Computed values

Sc2RuPd (space group P4/mmm) was studied in PBEsol, where its elastic stiffness coefficient c33 equals 227.8 GPa, its elastic stiffness coefficient c44 equals 54.89 GPa, its intraband plasma frequency ωp (isotropic average) equals 4.058 eV, its in-plane Drude plasma frequency equals 3.609 eV, its c-axis Drude plasma frequency equals 4.833 eV and its ⟨ρλ⟩ (orientational average) equals 20.13 10⁻¹⁶ Ω m².
Within TM, Ta2NbAsSb2 (space group Amm2) is found to have a formation energy from the elements of -0.31 eV/atom.
tetragonal PbTiO3 (space group P4mm) was studied in PBEsol, where its shear modulus (VRH average) equals 46.91 GPa, its VRH Young's modulus equals 118.1 GPa, its elastic stiffness coefficient c11 equals 250.6 GPa, its elastic stiffness coefficient c12 equals 104.8 GPa, its elastic stiffness coefficient c13 equals 75.36 GPa and its elastic stiffness coefficient c33 equals 51.92 GPa. As measured, PbTiO3 (P4mm) has a Young's modulus of 81 GPa (298 K), a C11 of 237 GPa (tetragonal), a C12 of 90 GPa (tetragonal), a C13 of 70 GPa (tetragonal) and a C33 of 60 GPa (single crystal, Brillouin scattering).
VAu5 (space group P2/m) was studied in vdW-DF-cx, where its magnetic moment equals 0.00 μB per atom.